We ran r²SCAN on a neutral silver vacancy (V_Ag) in BaAgBi (space group #187) (24-atom cell) and found that its mean outward relaxation of the nearest neighbours around the defect is -0.086 Å and its max. displacement of host atoms is 0.086 Å.

We ran MS0 on a (001)-oriented surface of Ta₂Ti₃C₅ (space group #71) (7.7 Å film) and found that its density of states within about 0.2 eV of the Fermi energy is 0.345 states/eV per atom.

When a thin (110)-oriented layer of Sc₄Ru₃Si (about 9 Å thick (on the ordered crystal's own axes), with Ir for the outermost Ru) is calculated with LDA (remark: doubtful), the density of states within about 0.2 eV of the Fermi energy is 0.722 states/eV per atom.

We ran SevenNet-l3i5 (machine-learned potential) on CaAg₂In (space group #194) and found that its lowest zone-center optical phonon frequency (negative if imaginary) is 14.87 1/cm.